Calculated properties

TcPt8 in I4/mmm, #139, B interstitial defect / DFT-r2SCAN / binding energy of one added B atom 0.04 eV / volume that one added B atom takes up 10.1 Å³ / change of the cell's net moment with one B atom added 0.37 μB
Gd2Be2GeO7 in P-421m, #113 / DFT-r2SCAN / largest atomic moment 6.87 μB / magnetisation 0.00 T / lead of parallel spins over the best other order -1 meV per magnetic atom